DFT results

Q: What does HSE give for Pb substituting for In in YInO3 (space group P63cm) (1 in 6)?
A: The substitutional energy is 2.80 eV.

Q: What does r²SCAN give for the Sr_In defect in ZB indium arsenide (substitution level 1/16)?
A: The substitutional energy is 0.15 eV.

Task: estimate the PET-OMAD-S (machine-learned potential) result for the Pt_Au defect (14-fold site) in CaNi4Au8 (space group C2/m) (substitution level 1/16).
Answer: substitutional energy 0.05 eV

Q: What does GAM give for the Ti_Zr defect (next to 1 B and 5 N) in Zr5BN4 (space group I4/m) (substitution level 1/15)?
A: The substitutional energy is 0.48 eV.

Q: What does HSE give for the Cl_Se defect in YScSe2 (space group R-3m) (substitution level 1/14) (remark: doubtful)?
A: The substitutional energy is 1.26 eV.

Task: estimate the SevenNet-0 (machine-learned potential) result for the Cu_Ge defect in CuAl2-type iron digermanide (substitution level 1/16).
Answer: substitutional energy -0.24 eV

Q: What does HSE06+D3(BJ) give for the Zr_Hf defect (site 2 of 2) in Hf2Pt2S3Se5 (space group P3m1) (substitution level 1/8)?
A: The substitutional energy is 0.00 eV.

Task: estimate the mBEEF result for the Se_P defect (site 3 of 5) in In5GaP5Sb (space group Pmm2) (substitution level 1/20) (remark: doubtful: it includes the strain energy of another functional's geometry).
Answer: substitutional energy 0.34 eV